{"compound": "the reaction Al(C2H5)2(Cp)* → Al(C2H5)2* + (Cp)* on Al-terminated θ-CuAl2(001)", "method": "RPBE//rev-vdW-DF2", "remark": "this method puts whole depositions too far uphill", "reaction energy for separately adsorbed reactants and products [eV]": -0.74}
{"compound": "the gas-phase ion-pair formation e⁻ + HfCl4(PMe3) → HfCl3(PMe3)⁺ + Cl⁻ + e⁻", "method": "B2GP-PLYP-D3(BJ)//ωB97X-D3(BJ)", "remark": "not checked against measurements", "E_th (thermochemical, 0 K) [eV]": 7.08}